DFT results

Q: What does r²SCAN-L give for TeSe (F4̄3m, no. 216)?
A: The formation energy is 0.53 eV per atom.

Q: What does SCAN give for SrZrTeO₆ (P312, no. 149) (remark: doubtful: it includes the strain energy of another functional's geometry)?
A: The formation energy is -2.61 eV per atom.

Task: estimate the MACE-MPA-0+D3(BJ) (machine-learned potential) result for BeCd₃SeTe₃ (Amm2, no. 38).
Answer: formation energy -0.37 eV per atom

Task: estimate the SevenNet-l3i5 (machine-learned potential) result for KScSSe (R3m, no. 160).
Answer: formation energy -1.70 eV per atom

Q: What does PET-OMat-S (machine-learned potential) give for Al₄N₃P (Amm2, no. 38)?
A: The formation energy is -0.96 eV per atom.

Q: What does AM05 give for Hf₂W₂C₃ (C2/m, no. 12) (remark: doubtful: it includes the strain energy of another functional's geometry)?
A: The formation energy is -0.59 eV per atom.

Task: estimate the HSE06 result for LuPt5As (P4/mmm) (remark: doubtful: it includes the strain energy of another functional's geometry).
Answer: formation energy -0.94 eV per atom

Task: estimate the r²SCAN+SOC result for SrLi₂Y₃S₆ (C2/m, no. 12).
Answer: formation energy -2.21 eV per atom